Calculated properties

According to r²SCAN, a Si–O defect pair (SiB–ON) in hexagonal BN (at the measured lattice, charge -2, C1 symmetry, atom: the defect's O, with 2 B as neighbours) has an on-site force constant along the stiffest axis (all other atoms fixed) of 45.4 eV/Å², a middle eigenvalue of the on-site force-constant matrix with all other atoms held fixed of 11.1 eV/Å² and an on-site force constant along the softest direction (all other atoms fixed) of 7.00 eV/Å².

At the r²SCAN level, a Cl–Se defect pair (Cl(i)–Se(Si)) in Si-I (charge 0, Cs symmetry, atom: the defect's Cl, with 1 Si as neighbours) (remark: a nearby empty level may soften the modes too much) shows an on-site force constant along the stiffest axis (all other atoms fixed) of 24.2 eV/Å², a middle eigenvalue of the on-site force-constant matrix with all other atoms held fixed of 1.48 eV/Å² and an on-site force constant along the softest direction (all other atoms fixed) of 0.60 eV/Å².